First-principles data

According to r²SCAN, MgZr3Pd12 (space group No. 123) has a near-Fermi-level density of states (DOS, window half-width ≈ 0.4 eV) of 0.345 states/eV per atom.

According to HSE, the Mo_{Ni} defect in B2 NiAl (1 in 16) has a near-Fermi-level density of states (DOS, window half-width ≈ 0.4 eV) of 0.344 states/eV per atom.

According to HISS, Mn substituting for Sn in D019 Ti3Sn (space group P63/mmc) (25% Mn) (remark: doubtful: the cells may be in different spin or electronic states, so their differences needn't come from the stated change) has a near-Fermi-level density of states (DOS, window half-width ≈ 0.4 eV) of 0.381 states/eV per atom.

At the GGA-PBEsol level, MnNi6Ga (space group No. 187) shows a near-Fermi-level density of states (DOS, window half-width ≈ 0.4 eV) of 1.132 states/eV per atom, a spin polarization P close to the Fermi level of -3.89 %, a shear modulus (VRH average) of 81.77 GPa, a polycrystalline Young's modulus (Hill) of 216.1 GPa, an elastic tensor component C11 of 324.9 GPa and an elastic tensor component C12 of 154.9 GPa.

At the r2SCAN+D3(BJ)-ATM level, Ta4Rh3 (space group P6/mmm) (remark: doubtful: the average over energy may be far from the value at the Fermi level itself, and can even change the other way) shows a near-Fermi-level density of states (DOS, window half-width ≈ 0.4 eV) of 0.723 states/eV per atom.

According to r²SCAN, MnTe4 (space group P4/mcc) (remark: not the ground state; doubtful: it relaxed to a cell whose proportions differ from the given one's by over 8%) has a near-Fermi-level density of states (DOS, window half-width ≈ 0.4 eV) of 0.534 states/eV per atom, a spin polarization P close to the Fermi level of 51.37 %, an elastic tensor component C11 of 53.94 GPa, an elastic tensor component C12 of 20.04 GPa, an elastic tensor component C13 of 14.36 GPa and an elastic tensor component C33 of 33.72 GPa.

According to r²SCAN, the Al_{Sb} defect in Pd6Ge2Sb (space group No. 157) (1 in 6) has a near-Fermi-level density of states (DOS, window half-width ≈ 0.4 eV) of 0.196 states/eV per atom.

According to HSE, a neutral Ga-on-Y antisite in YPt6Ga (space group P4/mmm) (32-atom cell) has a near-Fermi-level density of states (DOS, window half-width ≈ 0.4 eV) of 0.474 states/eV per atom.

According to HSE, a neutral In interstitial in La4InTe3 (space group I4/mmm) (32-atom cell) has a near-Fermi-level density of states (DOS, window half-width ≈ 0.4 eV) of 0.385 states/eV per atom.

At the vdW-DF3-opt2 level, Cu2NiAsS4 (space group No. 121) shows a near-Fermi-level density of states (DOS, window half-width ≈ 0.4 eV) of 0.544 states/eV per atom.

At the GGA-PBEsol level, the Zn_{Ga} defect (site 1 of 3) in La4Ga3Sn (space group No. 25) (1 in 12) shows a near-Fermi-level density of states (DOS, window half-width ≈ 0.4 eV) of 1.038 states/eV per atom.

At the r2SCAN+rVV10 level, the Pt_{Ta}^{0} defect in TaPtS2Se2 (space group No. 156) (24-atom cell) shows a near-Fermi-level density of states (DOS, window half-width ≈ 0.4 eV) of 0.282 states/eV per atom.

According to HSE, K2CuPbN6O12 (space group No. 69) has a near-Fermi-level density of states (DOS, window half-width ≈ 0.4 eV) of 0.000 states/eV per atom and a largest single-site spin moment (m_max) of 0.677 μB.

According to HSE, the V_{Ru}^{0} defect in Zr6RuIn (space group No. 148) (32-atom cell) has a near-Fermi-level density of states (DOS, window half-width ≈ 0.4 eV) of 0.742 states/eV per atom.

At the LDA level, ZrTi4Ir (space group No. 12) shows a near-Fermi-level density of states (DOS, window half-width ≈ 0.4 eV) of 1.208 states/eV per atom.

According to r2SCAN+SOC, a neutral Ag vacancy in Mg2Au9Ag (space group P4/mmm) (48-atom cell) has a near-Fermi-level density of states (DOS, window half-width ≈ 0.4 eV) of 0.297 states/eV per atom.

At the r2SCAN-L level, Ca3Ag2Al7 (space group No. 166) shows a near-Fermi-level density of states (DOS, window half-width ≈ 0.4 eV) of 0.386 states/eV per atom.

According to r²SCAN, Rh substituting for Co (site 3 of 6) in IrCo11 (space group P-6m2) (9.09% Rh) has a near-Fermi-level density of states (DOS, window half-width ≈ 0.4 eV) of 0.859 states/eV per atom, a spin polarization P close to the Fermi level of -55.28 %, a total magnetic moment per cell of 18.82 μB and a largest single-site spin moment (m_max) of 1.919 μB.

According to HSE12, Zn substituting for Pt (next to 6 Pt and 6 Sc) in ScPt2 (space group Fddd) (1 in 16) has a near-Fermi-level density of states (DOS, window half-width ≈ 0.4 eV) of 0.183 states/eV per atom.

According to HSE, LaRhPdSi2 (space group I-4m2) has a near-Fermi-level density of states (DOS, window half-width ≈ 0.4 eV) of 0.559 states/eV per atom.

According to LDA, the Ga_{Si} defect in BaZnSi (space group No. 194) (25% Ga) has a near-Fermi-level density of states (DOS, window half-width ≈ 0.4 eV) of 0.555 states/eV per atom.

At the r²SCAN level, orthorhombic LaTiO3 (space group No. 62) (remark: doubtful: the cells may be in different spin or electronic states, so their differences needn't come from the stated change) shows a near-Fermi-level density of states (DOS, window half-width ≈ 0.4 eV) of 0.478 states/eV per atom.

At the optB88-vdW level, In6Se3S2 (space group No. 12) shows a near-Fermi-level density of states (DOS, window half-width ≈ 0.4 eV) of 0.221 states/eV per atom.

At the HSE level, the Ru_{In}^{0} defect (14-fold site) in YRuIn3 (space group No. 221) (30-atom cell) shows a near-Fermi-level density of states (DOS, window half-width ≈ 0.4 eV) of 0.470 states/eV per atom.

At the r2SCAN+D3(BJ) level, the N_{i}^{0} defect in Ca3IrSn3 (space group No. 2) (28-atom cell) shows a near-Fermi-level density of states (DOS, window half-width ≈ 0.4 eV) of 0.413 states/eV per atom.

According to r2SCAN+D3(BJ)-ATM, La6Ag3Au (space group No. 38) has a near-Fermi-level density of states (DOS, window half-width ≈ 0.4 eV) of 1.038 states/eV per atom and an enthalpy of mixing ΔH_mix from the I4/mmm end members La3Au2 and La3Ag2 of -1.771 meV per atom.

According to HSE, a neutral W vacancy (14-fold site) in V4W3 (space group I4/mmm) (35-atom cell) has a near-Fermi-level density of states (DOS, window half-width ≈ 0.4 eV) of 0.876 states/eV per atom.

According to r²SCAN, the B_{C} defect (site 1 of 2) in Ti4AlC3 (space group No. 194) (16.7% B) has a near-Fermi-level density of states (DOS, window half-width ≈ 0.4 eV) of 0.359 states/eV per atom.

At the optB88-vdW level, Sr3Au2 (space group No. 148) shows a near-Fermi-level density of states (DOS, window half-width ≈ 0.4 eV) of 0.675 states/eV per atom.

According to GGA-PBEsol, Sc5Al3 (space group No. 123) has a near-Fermi-level density of states (DOS, window half-width ≈ 0.4 eV) of 0.893 states/eV per atom.

At the r2SCAN-L level, the W_{In} defect in D022 Pd3In (1 in 8) shows a near-Fermi-level density of states (DOS, window half-width ≈ 0.4 eV) of 0.495 states/eV per atom.

According to GGA-PBEsol, Ti2CrPt2CuAl2 (space group No. 115) has a near-Fermi-level density of states (DOS, window half-width ≈ 0.4 eV) of 0.518 states/eV per atom.